Simulation summary

Formula	Case	Theory	Remark	Bader charge of O (ground state) [e]	Bader charge of O (with the core hole, counting its charge) [e]	Adsorbate's gain of Bader electrons with the core hole (which overstates the charge transfer)	Range of the initial-state O 1s shifts over the like atoms (highest less lowest) [eV]
amorphous SiO2 with 4.1 Si-CH3 per nm²	O atom (in a molecule with no bond to the surface; bonded to C and Si; one of 3 alike) of intact adsorbed (3-aminopropyl)triethoxysilane, coverage 0.69 per nm²	r2SCAN on r2SCAN+rVV10 geometries	one small patch, and a learned potential made the glass	-1.40	-0.79	0.05	0.07